Mn₂LiCs₃Br₉ (P3̄m1, no. 164)
functional: r2SCAN+U+rVV10
net magnetization: 0.23 T
spin polarization ratio at the Fermi level: 100 %

Ni₅Li₃OF₁₁ (P1, no. 1)
functional: r2SCAN+U
net magnetization: 0.34 T

Co2Pt4CuAu (P4mm)
functional: r²SCAN
net magnetization: 0.54 T
spin polarization ratio at the Fermi level: -53 %

Mo₂CeCsO₈ (P3̄m1, no. 164)
functional: r2SCAN+U
net magnetization: 0.043 T

Cr3Mn (P4/mmm)
functional: r²SCAN
net magnetization: 0.19 T
spin polarization ratio at the Fermi level: 40 %

Ga₃Pt₄NiSr₂ (P4̄m2, no. 115)
functional: r²SCAN
net magnetization: 0.032 T
spin polarization ratio at the Fermi level: -7 %

SnNi₆Fe (P6̄m2, no. 187)
functional: r²SCAN
net magnetization: 0.75 T
spin polarization ratio at the Fermi level: -56 %

AmCrS₃ (Pnma, no. 62)
functional: r²SCAN
net magnetization: 1.11 T
spin polarization ratio at the Fermi level: 97 %